Computed values

Compound & Space group & System & Theory & Lowest optical-branch frequency at the BZ center (negative for an imaginary mode) [cm⁻¹] \\
\hline
LiAsZr$_2$O$_6$ & P4/mmm, no. 123 & - & MACE-MPA-0 (machine-learned potential) & -310.5 \\
Hf$_2$CN & P4/mmm, no. 123 & -2.4% (001) biaxial strain, out-of-plane dimension fixed & PBEsol & 165.6 \\
B2 nickel monoaluminide & - & -1.6% uniaxial strain parallel to [001] & PET-OMat-S (machine-learned potential) & 293.9 \\
NiSi2 & Fm-3m & -1.2% uniaxial strain along [001] & MACE-MPA-0 (machine-learned potential) & 262.2 \\
Cd2MgZnSe4 & P2221 & - & MACE-MPA-0 (machine-learned potential) & 39.89 \\
BO$_2$N & - & 2D slab, -1% in-plane uniaxial strain perpendicular to the shortest lattice vector & PBEsol & 211.1 \\
KBiZrTiO6 & Cm & - & MACE-MPA-0 (machine-learned potential) & 78.35 \\
In$_2$AlAs$_2$Sb & I-4m2, no. 119 & - & PW91 & 42.47 \\